[DFT (PBEsol)] TaRuPt4 (F-43m): Poisson's ratio (Hill) = 0.307, longitudinal wave speed cL in a polycrystal = 4.834 km/s, isotropic aggregate VS = 2.550 km/s, θD from elastic constants = 338.2 K
[HSE06 hybrid DFT] InAl2NAs2 (P3m1): D(E) averaged from about 0.2 eV below to about 0.2 eV above EF = 0.067 states/eV per atom
[HSE06 hybrid DFT] K2TlPO4 (I-42m): minimum optical phonon frequency ω_min at the Γ point (imaginary modes negative) = -75.28 cm⁻¹
[PET-OMat-S (machine-learned potential)] PtRh2Al4 (Cmmm) (remark: without LO-TO splitting): highest-frequency Γ mode without LO–TO splitting = 364 cm⁻¹
[HSE06 hybrid DFT] CuTi2As3 (P-4m2): average volume per atom = 15.9 Å3/atom
[DFT (PBEsol)] Li2YSbTe4 (P2/m): average volume per atom = 27.5 Å3/atom
[PBEsol+D3] barium hexafluorostannate (Fm-3m), (001) in-plane biaxial strain of -1.6%: average volume per atom = 22.9 Å3/atom
[PET-OMAD-S (machine-learned potential)] AgAlSiTeSe3 (P1): formation energy per atom = -0.42 eV/atom
[DFT-LDA] Cd3SnTe4 (R-3m) (remark: doubtful: it includes the strain energy of another functional's geometry): formation energy per atom = -0.26 eV/atom
[HSE06 hybrid DFT] ordered Ti0.5Zr0.5Cu (P4mm) (remark: without LO-TO splitting): highest-frequency Γ mode without LO–TO splitting = 276 cm⁻¹
[PET-OMat-S (machine-learned potential)] Ta5Cr (C2/m), uniaxially strained by -1% along [001]: strain energy = 0.696 meV/atom, uniaxial stress (tension positive) = -1.274 GPa
[r2SCAN meta-GGA] SrHgIn2Ge (I4mm), (110) in-plane biaxial strain of -2.4%: D(E) averaged from about 0.2 eV below to about 0.2 eV above EF = 0.277 states/eV per atom, strain energy = 5.703 meV/atom, avg. in-plane stress (+ = tension) = -1.647 GPa
[r2SCAN meta-GGA] CsBeP (P4/nmm): hole effective mass (harmonic mean over directions) = 0.318 m_e
[rVV10] ordered CdS0.2Te0.8 (R3m): formation energy per atom = -0.42 eV/atom
[r2SCAN meta-GGA] SrPbFeBiO6 (F-43m) (remark: not the ground state): calculated band gap = 0.00 eV
[HSE06 hybrid DFT] ordered Sn0.25Ge0.75 (Imm2): calculated band gap = 0.00 eV
[HSE06 hybrid DFT] cesium auride (Fm-3m): calculated band gap = 2.65 eV [experimental value: CsAu (CsCl type, Pm-3m): optical gap 2.6 eV (298 K)]
[PET-MAD-S 1.6 (machine-learned potential)] Sc2AlN3 (I4/mmm), +2.25% axial strain along [001] at fixed cross-section (remark: without LO-TO splitting): highest-frequency Γ mode without LO–TO splitting = 694 cm⁻¹
[HSE06 hybrid DFT] BaAuZnGe2 (I4mm): D(E) averaged from about 0.2 eV below to about 0.2 eV above EF = 0.305 states/eV per atom
[HSE06 hybrid DFT] AgZn2AlS4 (I-42m), on the lattice of NaZn2AlS4: calculated Eg (direct) = 2.904 eV
[HSE06 hybrid DFT] Au3NbTe4 (P-43m), -3% (110) biaxial strain, out-of-plane dimension fixed: calculated Eg (direct) = 1.711 eV
[HSE06 hybrid DFT] MgBePb2P2As2 (P1): average volume per atom = 24.5 Å3/atom
[r2SCAN meta-GGA] AuIn (P-1): average volume per atom = 21.7 Å3/atom
[optPBE-vdW] rock-salt zirconium nitride, applied [001]–[110] shear of +4.5%: D(E) averaged from about 0.2 eV below to about 0.2 eV above EF = 0.338 states/eV per atom, mean Fermi velocity ⟨vF⟩ = 9.736 10⁵ m/s, tangential stress = 4.860 GPa